Calculated properties

We ran DFT-PBE on rhombohedral Ta<sub>2</sub>NbTi<sub>2</sub>C<sub>5</sub> (R3m) (+1% biaxial strain in the (10-10) plane) and found that its unit-cell parameter a is 3.129 Å, its cell parameter along the c axis is 38.65 Å, its D<sub>calc</sub> is 9.212 g/cm^3, its ⟨d<sub>NN</sub>⟩ is 2.208 Å, its minimum first-shell distance around Ti is 2.182 Å and its distance from Ti to its farthest first-shell neighbor is 2.229 Å.

When HfTiCl8 (P2) is calculated with PBE+D3(BJ), the low-frequency dielectric constant is 6.3.